Computed values

La<sub>2</sub>O<sub>2</sub>S(0001) [P-3m1]/Ge<sub>2</sub>As<sub>2</sub>Te<sub>5</sub>(0001) [P-3m1] interface by r²SCAN+rVV10 with HSE06 band edges → valence offset (film less substrate) -1.06 eV, conduction offset (film less substrate) 2.57 eV
ZnO(0001)A [P6<sub>3</sub>mc]/Si(111) [Fd-3m] interface, coincidence cell 2 by r²SCAN+rVV10 with HSE06 band edges → valence offset (film less substrate) -1.04 eV, conduction offset (film less substrate) 0.362 eV; vs lab value: the interface of ZnO with Si: valence band offset 3.37 eV (Si's edge is the higher, film, B-doped hydrogenated microcrystalline Si on Al-doped ZnO, corrected for band bending, hard X-ray photoelectron spectroscopy)
Fm-3m KCl(100) on Fm-3m K2PtCl6(100) by r²SCAN+rVV10 with HSE06 band edges → valence offset (film less substrate) -0.426 eV, conduction offset (film less substrate) 3.24 eV
ZnO(11-20) [P6<sub>3</sub>mc]/NaNO<sub>3</sub>(10-11) [R-3c] interface by r²SCAN+rVV10 with HSE06 band edges → valence offset (film less substrate) 1.95 eV, conduction offset (film less substrate) -0.657 eV
R-3c LaAlO3(10-14) on Pnma NdGaO3(100) by r²SCAN+rVV10 with HSE06 band edges (remark: 4f levels left out) → valence offset (film less substrate) 0.271 eV, conduction offset (film less substrate) -0.160 eV
FeSi(100) [P2<sub>1</sub>3]/MgTe(10-10) [P6<sub>3</sub>mc] interface by r²SCAN+rVV10 with HSE06 band edges → valence offset (film less substrate) 0.466 eV, conduction offset (film less substrate) -1.19 eV
ZnPdF<sub>6</sub>(01-12) [R-3]/MoS<sub>2</sub>(0001) [P6<sub>3</sub>/mmc] interface by r²SCAN+rVV10 with HSE06 band edges → valence offset (film less substrate) -3.14 eV, conduction offset (film less substrate) -0.681 eV
CuAlO<sub>2</sub>(01-12) [R-3m]/CuGaO<sub>2</sub>(01-12) [R-3m] interface by r²SCAN+rVV10 with HSE06 band edges → valence offset (film less substrate) 0.0863 eV, conduction offset (film less substrate) 1.14 eV
CaSe(100) [Fm-3m]/PbBrF(001) [P4/nmm] interface by r²SCAN+rVV10 with HSE06 band edges → valence offset (film less substrate) 2.14 eV, conduction offset (film less substrate) 1.73 eV
AlGaAs<sub>2</sub>(112) [P-4m2] [zincblende (110)]/SnSe<sub>2</sub>(0001) [P-3m1] interface by r²SCAN+rVV10 with HSE06 band edges → valence offset (film less substrate) 0.363 eV, conduction offset (film less substrate) 0.844 eV
P63/mmc BN(0001) on C2/c CaGa4O7(20-1) by r²SCAN+rVV10 with HSE06 band edges → valence offset (film less substrate) 0.163 eV, conduction offset (film less substrate) 1.20 eV
P63mc ZnO(11-20) on P-4m2 AlInP2(112) [zincblende (110)] by r²SCAN+rVV10 with HSE06 band edges → valence offset (film less substrate) -1.31 eV, conduction offset (film less substrate) -0.971 eV
LiBr(100) [Fm-3m]/IrP<sub>3</sub>(110) [Im-3] interface, coincidence cell 2 by r²SCAN+rVV10 with HSE06 band edges → valence offset (film less substrate) -3.57 eV, conduction offset (film less substrate) 1.86 eV
CdTe(111)B [F-43m]/SrSi<sub>6</sub>N<sub>8</sub>(010) [Imm2] interface, coincidence cell 2 by r²SCAN+rVV10 with HSE06 band edges → valence offset (film less substrate) 1.23 eV, conduction offset (film less substrate) -1.92 eV
PdP<sub>2</sub>O<sub>6</sub>(210) [Pmna]/BN(0001) [P6<sub>3</sub>/mmc] interface by r²SCAN+rVV10 with HSE06 band edges → valence offset (film less substrate) -1.52 eV, conduction offset (film less substrate) -3.08 eV
Cu<sub>2</sub>O(110) [Pn-3m]/SrZrO<sub>3</sub>(110) [Pm-3m] interface by r²SCAN+rVV10 with HSE06 band edges → valence offset (film less substrate) 2.11 eV, conduction offset (film less substrate) -0.785 eV
ZrO<sub>2</sub>(100) [P4<sub>2</sub>/nmc]/Bi<sub>2</sub>GeO<sub>5</sub>(100) [Cmc2<sub>1</sub>] interface by r²SCAN+rVV10 with HSE06 band edges → valence offset (film less substrate) -0.461 eV, conduction offset (film less substrate) 1.70 eV
LiCl(100) [Fm-3m]/AlInAs<sub>2</sub>(001) [P-4m2] [zincblende (100)] interface by r²SCAN+rVV10 with HSE06 band edges → valence offset (film less substrate) -3.52 eV, conduction offset (film less substrate) 2.97 eV
CdBr<sub>2</sub>(0001) [P6<sub>3</sub>mc]/Cu<sub>2</sub>HgSiSe<sub>4</sub>(010) [Pmn2<sub>1</sub>] interface by r²SCAN+rVV10 with HSE06 band edges → valence offset (film less substrate) -2.33 eV, conduction offset (film less substrate) 0.513 eV
CdS(0001)A [P6<sub>3</sub>mc]/Li<sub>2</sub>CeP<sub>2</sub>(0001) [P-3m1] interface by r²SCAN+rVV10 with HSE06 band edges → valence offset (film less substrate) -0.517 eV, conduction offset (film less substrate) 0.239 eV
ZnPdF<sub>6</sub>(0001) [R-3]/Al<sub>2</sub>O<sub>3</sub>(0001) [R-3c] interface, coincidence cell 2 by r²SCAN+rVV10 with HSE06 band edges → valence offset (film less substrate) -2.11 eV, conduction offset (film less substrate) -6.40 eV
P42/mnm GeO2(110) on F-43m SiC(110) by r²SCAN+rVV10 with HSE06 band edges → valence offset (film less substrate) -1.95 eV, conduction offset (film less substrate) -0.420 eV
Zn<sub>2</sub>SiO<sub>4</sub>(21-31) [R-3]/CdSe(111)A [F-43m] interface by r²SCAN+rVV10 with HSE06 band edges → valence offset (film less substrate) -2.00 eV, conduction offset (film less substrate) 1.46 eV
CaF<sub>2</sub>(111) [Fm-3m]/MgAl<sub>2</sub>Se<sub>4</sub>(0001) [R-3m] interface by r²SCAN+rVV10 with HSE06 band edges → valence offset (film less substrate) -3.94 eV, conduction offset (film less substrate) 3.60 eV
Fm-3m RbF(100) on F-43m CdS(110) by r²SCAN+rVV10 with HSE06 band edges → valence offset (film less substrate) -2.75 eV, conduction offset (film less substrate) 2.88 eV
SrF<sub>2</sub>(111) [Fm-3m]/Zn<sub>3</sub>P<sub>2</sub>(101) [P4<sub>2</sub>/nmc] interface, coincidence cell 2 by r²SCAN+rVV10 with HSE06 band edges → valence offset (film less substrate) -5.97 eV, conduction offset (film less substrate) 1.93 eV
C2/c BiVO4(010) on Fm-3m SrO(100) by r²SCAN+rVV10 with HSE06 band edges → valence offset (film less substrate) 0.0172 eV, conduction offset (film less substrate) -1.62 eV
LiF(100) [Fm-3m]/CoAl<sub>2</sub>O<sub>4</sub>(100) [Fd-3m] interface by r²SCAN+rVV10 with HSE06 band edges → valence offset (film less substrate) -2.30 eV, conduction offset (film less substrate) 4.46 eV
TiO<sub>2</sub>(110) [P4<sub>2</sub>/mnm]/GaS(0001) [P6<sub>3</sub>/mmc] interface, coincidence cell 2 by r²SCAN+rVV10 with HSE06 band edges → valence offset (film less substrate) -2.12 eV, conduction offset (film less substrate) -1.02 eV
Pca21 ZrO2(110) on P21/c As2Se3(010) by r²SCAN+rVV10 with HSE06 band edges → valence offset (film less substrate) -1.80 eV, conduction offset (film less substrate) 1.73 eV
Pnma LaGaO3(100) on Pnma LaRhO3(001), fit 3 by r²SCAN+rVV10 with HSE06 band edges → valence offset (film less substrate) -1.82 eV, conduction offset (film less substrate) 1.54 eV
P-62m CaAgP(10-10) on F-43m CdS(111)A by r²SCAN+rVV10 with HSE06 band edges → valence offset (film less substrate) 1.96 eV, conduction offset (film less substrate) -0.00394 eV